| crystal | symmetry | system | method | result |
|---|---|---|---|---|
| ZrCr₂NiO₆ | R3 | - | r2SCAN+U | E_form -2.51 eV atom⁻¹ |
| Cr2Mn3 | I4/mmm | (101) surface | r2SCAN+rVV10 | WF 4.01 eV |
| Sn₂CoO₆ | P2 | - | r2SCAN+U+rVV10 | computed minimum direct band gap 1.38 eV |
| Ti2GeO2 | C2/m | - | r²SCAN | mean atomic volume 12.2 Å3/atom |
| VGaIn₂O₆ | P6̄m2 | - | r²SCAN | mass per unit volume 6.37 g cm⁻³; decomposition energy (negative if stable) 35 meV atom⁻¹; E_coh per atom 5.01 eV atom⁻¹ |
| Al₁₉Co₆ | C2/m | (100) face, spin-restricted | r²SCAN | WF 4.06 eV |
| Mn₇V₂Nb₃ | P4/mmm | - | r²SCAN | net magnetization 0.00 Bohr magnetons per atom |
| Sn₂Sb₂Te₅ | P3̄m1 | - | r2SCAN+rVV10 | modulus of rigidity 24 GPa; elastic modulus (E) 58 GPa |
| Ga₇B₃ | P3̄ | - | r²SCAN | mean atomic volume 14.9 Å3/atom |
| ScP3N6 | Pca21 | no spin | r2SCAN+rVV10 | E_form -0.99 eV atom⁻¹ |
| Ti2MnN | P63/mmc | - | r²SCAN | net magnetization 0.00 Bohr magnetons per atom |
| MgNi3P2 | C2/m | - | r²SCAN | modulus of rigidity 65 GPa; elastic modulus (E) 171 GPa |